Calculated properties

Formula & Symmetry & System & Method & κ$_L$ along a [W/m·K] & κ$_{ph}$ ∥ b [W/m·K] & Phonon thermal conductivity parallel to c [W/m·K] \\
\hline
GaSiAsS & #156 & T/K = 600 & r2SCAN+rVV10 & 20 & 20 & 1.2 \\